Calculated properties

Within DFT-PBEsol, HfWC (space group P3m1, no. 156) is found to have a cell volume per atom of 13.8 Å3/atom.